Calculated properties

## EuOH in R-3m, biaxial ε∥ = -1.5%, (0001) plane
GGA-PBEsol results
highest spin magnetic moment among all atomic sites: 6.068 Bohr magnetons
strain-induced change in total energy: 4.427 meV atom⁻¹
average of the two in-plane principal stresses (tension taken as positive): -3.679 GPa

## CsKH2S2 in Pm, biaxial ε∥ = +2%, (100) plane
G0W0+BSE results
ground-state direct-exciton binding energy: 0.798 eV
lowest bright exciton energy: 4.917 eV
n(589 nm) with excitonic effects: 1.738